orthorhombic Cu2CdVS2Se2 (#42) by SevenNet-l3i5 (machine-learned potential) → volume 21.7 Å³ per atom
monoclinic Zr2TaNbO8F2 (#3), +0.75% biaxial strain in the (001) plane by r2SCAN+D3(BJ)-ATM → volume 13.3 Å³ per atom
orthorhombic Cs2K3NaH4Br2 (#38) by r2SCAN meta-GGA → volume 32.6 Å³ per atom
monoclinic LiGaSTe (#9) by r2SCAN meta-GGA → volume 24.7 Å³ per atom